Calculated properties

* MoSe2(0001) (P6_3/mmc) covered by OsAl2(101) (I4/mmm): r2SCAN+rVV10 with HSE06 band edges valence band offset E_v(film) − E_v(substrate) 0.842 eV, conduction band offset E_c(film) − E_c(substrate) 0.474 eV
* ZrB12(100) (Fm-3m) with a ZrN(100) (Fm-3m) overlayer: r2SCAN+rVV10 work of separation W_sep 2.65 J/m2, d_min (film–substrate) 1.57 angstrom, work function of the film minus that of the substrate -2.73 eV
* RuO2(110) (P4_2/mnm) deposited on Ge2Sb2Te5(0001) (P-3m1): r2SCAN+rVV10 with HSE06 band edges (remark: this method failed a lab check: a barrier's change between two metals on one substrate) Schottky barrier Φ_n 0.357 eV, Schottky barrier Φ_p -0.0238 eV
* Al(100) (Fm-3m) deposited on Cu2ZnSiTe4(001) (I-42m): r2SCAN+rVV10 with HSE06 band edges (remark: this method failed a lab check: a barrier's change between two metals on one substrate) Schottky barrier Φ_n 0.487 eV, Schottky barrier Φ_p 0.392 eV
* WN(10-10) (P-6m2) with a Ru5Si3(010) (Pbam) overlayer: r2SCAN+rVV10 work of separation W_sep 2.33 J/m2, d_min (film–substrate) 1.84 angstrom, work function of the film minus that of the substrate -0.514 eV
* Ge/CdS on Ge0.90625Sn0.09375(110): HSE06+SOC (remark: this method failed a lab check: barrier for electrons) conduction band offset E_c(second layer) − E_c(first layer) -0.251 eV; vs expt.: the interface of Ge with CdS: conduction band offset 0 eV (in size, amorphous Ge on cleaved CdS, photoemission)
* CaTa4O11(11-20) (P6_322) with a Ta(110) (Im-3m) overlayer: r2SCAN+rVV10 d_min (film–substrate) 1.99 angstrom
* P63/mcm Hf5Ge3(0001) on Fm-3m Be2C(111): r2SCAN+rVV10 d_min (film–substrate) 2.12 angstrom, interface dipole 0.302 eV
* I4/mcm Ta2B(101) on P-3m1 BaMg2As2(0001): r2SCAN+rVV10 (remark: this method failed a lab check: work of separation) work of separation W_sep 2.42 J/m2
* SrO(100) (Fm-3m) covered by BaS(100) (Fm-3m): r2SCAN+rVV10 with HSE06 band edges valence band offset E_v(film) − E_v(substrate) 0.0688 eV, conduction band offset E_c(film) − E_c(substrate) -1.64 eV
* ZnGeAs2(110) (I-42d) with a CuAlSe2(110) (I-42d) overlayer: r2SCAN+rVV10 work of separation W_sep 1.37 J/m2, d_min (film–substrate) 2.33 angstrom, interface dipole 0.0435 eV
* 2D heterostructure MoSTe/BiTeCl: r2SCAN+rVV10 (remark: unreliable, as it has next to no gap) binding energy E_b 13.4 meV/Å², interlayer separation 3.56 angstrom, interface dipole -0.647 eV